Ga2Pt4Ba3 (C2/m) was studied in r2SCAN meta-GGA, where its ΔHf equals -0.9 eV per atom. Within r2SCAN+U, Ti2PuO6 (C2/m) is found to have a ΔHf of -3.4 eV per atom. Within r2SCAN meta-GGA, Fe3CrP4 (Pm) is found to have a ΔHf of -0.4 eV per atom. InCu7 (Fm-3m) was studied in r2SCAN meta-GGA, where its ΔHf equals 0.0 eV per atom. EuSbO2Br (Cmcm) was studied in r2SCAN meta-GGA, where its ΔHf equals -2.2 eV per atom. VTaSr2O6 (P2_1/c) was studied in r2SCAN+U, where its ΔHf equals -3.2 eV per atom. Within r2SCAN+rVV10, C11H13N5O5 (P1) is found to have a ΔHf of -0.4 eV per atom. Within r2SCAN meta-GGA, K2Ca2S3O12 (P2_12_12_1) is found to have a ΔHf of -2.3 eV per atom. Within r2SCAN+U, CuNi2Mn3P6O24 (P1) is found to have a ΔHf of -2.0 eV per atom. Within r2SCAN meta-GGA, NpAuPb2O8 (C2/m) is found to have a ΔHf of -1.5 eV per atom. Within r2SCAN+rVV10, Bi2CeCs2Se6 (C2/m) is found to have a ΔHf of -1.2 eV per atom. Within r2SCAN meta-GGA, ZrScB4 (P6/mmm) is found to have a ΔHf of -1.0 eV per atom. RaSrP6 (Cm) was studied in r2SCAN meta-GGA, where its ΔHf equals -0.7 eV per atom. RbPt3AlO8 (Cm) was studied in r2SCAN meta-GGA, where its ΔHf equals -1.3 eV per atom. Ga2In2Ag (Ibam) was studied in r2SCAN meta-GGA, where its ΔHf equals 0.0 eV per atom. Within r2SCAN+U, VMgBaF7 (P2_1/c) is found to have a ΔHf of -3.7 eV per atom.